Calculated properties

[r2SCAN] amorphous In-Ga-O with In:Ga = 1:2, H atom (neighbours Ga at 1.55 Å (which has 3 O); nearest O at 2.48 and 2.65 Å) at an O vacancy holding two H (charge 0; as two H on metals; the missing O was bonded to 2 Ga; nearest metals Ga at 1.7 Å, Ga at 1.9 Å, Ga at 2.6 Å, In at 3.4 Å and In at 3.5 Å) (remark: such values missed their lab check, which had only other elements; a learned potential made the glass; includes a lasting rearrangement of the glass): ²H C_Q = 0.082 MHz, η_Q = 0.10
[RPBE on rescaled r2SCAN geometries] cubic Mo (space group Im-3m), complex formed by two interstitial oxygen atoms, 108-site supercell, 2.45 Å apart, sharing no host neighbours, each O beside 4 Mo (remark: not checked against measurements; the interaction reaches far, so further shells and periodic images may matter): binding energy (positive for attraction) = 0.932 eV
[r2SCAN on HSE06 geometries] 2H-AlN, (Ti_Al + Hf_Al) complex, charge -1, spin 3/2, about C1 symmetry, nucleus: Hf with 4 N at 2.02 to 2.15 Å, part of the defect, 2.75 Å from the atom with the most spin (remark: hardly checked against measurements for such a metal; the ground state is unsure; the orbital term is left out, and may be large; the isotropic part lacks core polarization): ¹⁷⁷Hf Fermi contact hyperfine interaction = 49.9 MHz, dipolar ¹⁷⁷Hf hyperfine coupling constant T (A∥ = a_iso + 2T) = 9.13 MHz
[G0W0@ωB97X-D3(BJ)//ωB97X-D3(BJ)] gaseous ZnEt(tBu), name: (tert-butyl)(ethyl)zinc (remark: not checked against measurements): binding energy of occupied level 2, counted from the highest, with levels of like energy grouped = 10.3 eV, binding energy of occupied level 3, counted from the highest, with levels of like energy grouped = 11.5 eV, binding energy of occupied level 4, counted from the highest, with levels of like energy grouped = 12.2 eV, binding energy of occupied level 5, counted from the highest, with levels of like energy grouped = 12.6 eV, binding energy of occupied level 6, counted from the highest, with levels of like energy grouped = 13.0 eV, binding energy of occupied level 7, counted from the highest, with levels of like energy grouped = 13.4 eV
[HSE06 on r2SCAN geometries] amorphous mixed oxide of indium, gallium and zinc in the atomic proportions 1:2:1, O atom (neighbours Ga at 1.83 Å (which has 4 O), Ga at 1.85 Å (5 O), Zn at 1.97 Å (4 O), Ga at 2.31 Å (4 O); 3.03 Å from the defect) at an O vacancy (charge 0; the missing O was bonded to 1 In and 2 Ga; nearest metals Ga at 1.5 Å, Ga at 1.6 Å, In at 2.3 Å, Zn at 2.9 Å and Zn at 2.9 Å) (remark: such values missed their lab check; a learned potential made the glass): C_Q (e²qQ/h) of ¹⁷O = -2.89 MHz, η_Q = 0.37
[rev-vdW-DF2] bare tetragonal SrTiO3(001), SrO-ended, ordered monolayer of the thiol C4H10S (R-SH → RS* + H*, R = butyl, H* on a surface anion), 4.95 molecules per nm², 3 per cell (remark: protons moved, so the layer isn't quite the equation's product): gauche defect count of the molecular tails = 0 per cell, mean molecule–substrate bond count = 2 per molecule, average adsorbate–substrate bond length d(S–Sr) = 3.09 Å
[ωB97M-V/SMD//B3LYP-D4] cleavage of the Si–O bond by H3PO4 in water for the Si(OSiH3)(OH)2-OSiH3 cluster model of SiO2, 4 further explicit waters, etchant at 1 mol/L, associative path (remark: this method missed its lab check): ΔG(separated reactants → reactant complex) at 25 °C = 18.5 kJ/mol, first transition-state free energy referenced to the reactants at infinite separation (silicon–oxygen bond formation, 25 °C) = 54.3 kJ/mol, G(first intermediate, adduct) − G(separated reactants) at 25 °C = 52.4 kJ/mol, G(INT2, adduct) − G(separated reactants) at 25 °C = 67.8 kJ/mol, product-complex free energy at 25 °C, referenced to the free reactants = 30.3 kJ/mol
[r2SCAN] melt-quenched amorphous InGaZnO4 (quench rate 270 K/ps), Zn atom (bonded to 4 O; to 3 O without the defect; 3.04 Å from the defect) at an O vacancy with one H 3.0 Å away (charge -1; as H on metal; the missing O was bonded to 1 In, 1 Ga and 1 Zn; the metals nearest to the vacant site are Zn at 1.6 Å, In at 2.0 Å, Ga at 2.5 Å, Zn at 3.1 Å and Zn at 3.5 Å) (remark: such values missed their lab check; a learned potential made the glass; it may ionize in a larger cell; metals trap two of the electrons, and in HSE06 such forms are almost never as stable as charge +1; includes a lasting rearrangement of the glass): ⁶⁷Zn NMR quadrupolar coupling parameter C_Q = 15.3 MHz, η_Q = 0.82
[HSE06 ΔSCF on r2SCAN+rVV10 geometries] adsorbate-free In2O3(111) in the bixbyite structure, Cl atom (bonded to 2 In of the surface) of reacted HCl (split into Cl (on In) and H (on O)), coverage 0.56 per nm² (remark: not checked against measurements; other products may be lower): ΔBE(Cl 2p3/2) vs. Cl bonded to H in HCl(g) = -3.87 eV
[r2SCAN on r2SCAN+rVV10 geometries] bare β-Si3N4(0001), reacted Si2Cl6 (split into Cl4Si2 (on N and Si) and 2 × Cl (on Si)), coverage 0.67 per nm² (remark: the surface is metastable, as it has a lower form; other products may be lower): ΔVL on adsorption with respect to the adsorbate-free substrate = -0.12 eV
[r2SCAN+rVV10 with HSE06 band edges] tetragonal Al2SbAs (space group P-4m2), point defect C_Al, an ordered alloy (remark: this method missed its lab check on levels): zero-phonon energy for hole capture at a centre of charge 0 = 0.81 eV, Franck–Condon shift for hole capture at charge 0 = 0.12 eV, mean phonon energy ħω for hole capture at q = 0 = 32 meV, Huang–Rhys factor S (lower bound, hole capture, q = 0) = 3.8, classical energy barrier for hole capture by multiphonon emission at charge 0 = 0.98 eV, 300 K emission peak width (FWHM) for capture of a VBM hole by the 0 charge state = 0.20 eV
[r2SCAN+rVV10] (001)-oriented polar orthorhombic Hf0.5Zr0.5O2 (space group Pca2_1) between short-circuited titanium-terminated TiN(111) electrodes, 8 cation planes thick, ordered alloy, rock-salt TiN strained to fit the film, abrupt single-domain model, polarization counted from cubic fluorite, with Pt in place of the metal of the electrode's first plane at its top interface, polarized toward the top interface (remark: not checked against measurements; an electrode reconstructed): out-of-plane polarisation at the film centre normalised to the bulk value = 126 %
[r2SCAN] amorphous Ga-Zn oxide (Ga:Zn = 5:1), O atom (bonded to 3 Ga at 1.85 to 2.07 Å), defect-free, quenched sample 6 (remark: such values missed their lab check; a learned potential made the glass): C_Q (e²qQ/h) of ¹⁷O = 5.12 MHz, η_Q = 0.49
[HSE06] diamond (C), (H_i + Mg_C) complex, in its lowest form at each charge (remark: the spin is unsure; it may have changed its form): change in defect formation energy at -2% biaxial strain in the (001) plane, most favorable orientation, charge state +1, Fermi level at the VBM = 1432 meV
[PBEsol] cubic Cu (space group Fm-3m), Br atom adsorption on the (111) surface, unreconstructed, with the B step (close-packed, with a triangular microfacet), on the vicinal (332) surface with terraces 11.7 Å wide, one Br per 7.6 Å of step, with Br at the step, in an fcc hollow, bonded to 2 Cu of the step's edge and 1 Cu of the terrace: vertical position with respect to the bulk-terminated step edge (positive upward) = 1.89 Å, Δx from the unrelaxed step edge (+x towards the lower terrace) = -0.43 Å, nearest Br–Cu separation = 2.40 Å
[HSE06] monoclinic HfO2 (space group P21/c), C on O's site next to Sc on Hf's site, charge 0, spin 1/2, on the O site with 3 Hf at a mean 2.08 Å, about C1 symmetry, nucleus: O with 1 C at 1.39 Å, 1 Sc at 2.11 Å and 2 Hf at 2.23 to 2.73 Å, 1.39 Å from the atom with the most spin: isotropic hyperfine interaction with the oxygen-17 nucleus = -13.4 MHz, anisotropic ¹⁷O hyperfine coupling constant b (A∥ = a + 2b) = -18.5 MHz, quadrupolar coupling constant χ of oxygen-17 = -8.06 MHz, quadrupolar asymmetry parameter η_Q = 0.48, net unpaired spin inside the atomic Voronoi polyhedron = 0.111 electrons, N_s↑ − N_s↓ in the atom's PAW sphere = 0.002 electrons